| compound | symmetry | case | functional | remark | result |
|---|---|---|---|---|---|
| Y11Ga20VO48 | C2 | - | r²SCANh | - | calculated smallest valence-to-conduction band separation at the same k-point 3.43 eV; mass density 5.81 g cm⁻³ |
| cubic CaPd3N | Pm-3m, no. 221 | (111) facet | r2SCAN meta-GGA | - | E_vac − E_F 3.98 eV |
| trigonal LiB24N24 | P-31m, no. 162 | - | r²SCAN+D4 | the magnetic order is undecided | net magnetic moment μ 0.02 μB per atom |
| rhombohedral Sr3Pt2Sb2HI | R3m, no. 160 | - | r²SCAN+rVV10 | - | net magnetic moment μ 0.00 μB per atom |